Calculated properties

Q: What does transition-state theory on r2SCAN+rVV10 give for a single In adatom on Ag(111) (remark: this method missed its lab check on barriers; only a scale, as the barrier is under 3 kT)?
A: The rate per path of hopping in the easiest direction (25 °C) is 2.1e+11 s⁻¹, the rate per path of hopping in the easiest direction (100 °C) is 2.7e+11 s⁻¹, the rate per path of hopping in the easiest direction (250 °C) is 3.7e+11 s⁻¹ and the rate per path of hopping in the easiest direction (400 °C) is 4.4e+11 s⁻¹.

Q: What does transition-state theory on rev-vdW-DF2 with r2SCAN+rVV10's prefactor give for a single Hf adatom on TiN(111), with a full layer of NH in the places of the next N (remark: the same calculation in r2SCAN+rVV10 missed its lab check on barriers; the adatom is metastable, as it's lower once it enters or rearranges the surface; it has partly or wholly broken a bond of the surface; an idealized termination)?
A: The rate per path of hopping in the easiest direction (25 °C) is 3e-13 s⁻¹, the rate per path of hopping in the easiest direction (100 °C) is 3.5e-08 s⁻¹, the rate per path of hopping in the easiest direction (250 °C) is 0.021 s⁻¹ and the rate per path of hopping in the easiest direction (400 °C) is 33 s⁻¹.

Task: estimate the transition-state theory on r2SCAN+rVV10 with PBEsol's prefactor result for a sodium adatom on molybdenum (100) (remark: this method missed its lab check on barriers; the slab's magnetism may be an artefact).
Answer: rate per path of hopping in the easiest direction (25 °C) 4e+10 s⁻¹ and rate per path of hopping in the easiest direction (100 °C) 8.7e+10 s⁻¹

Task: estimate the transition-state theory on PBEsol with r2SCAN+rVV10's prefactor result for a single Ni adatom on 4H-SiC(0001) with one H bonded to each top Si atom (remark: the same calculation in r2SCAN+rVV10 missed its lab check on barriers).
Answer: rate per path of hopping in the easiest direction (25 °C) 110 s⁻¹, rate per path of hopping in the easiest direction (100 °C) 16000 s⁻¹, rate per path of hopping in the easiest direction (250 °C) 4.4e+06 s⁻¹ and rate per path of hopping in the easiest direction (400 °C) 1e+08 s⁻¹